Calculated properties

## monoclinic Sr5Ge2N6 (space group C2/c, #15)
DFT-HSE06 results
high-frequency dielectric constant: 4.89
index of refraction (n): 2.21
birefringence: 0.013
normal-incidence reflectance below the band gap: 0.142
electronic dipole polarizability: 30.6 Å³ per formula unit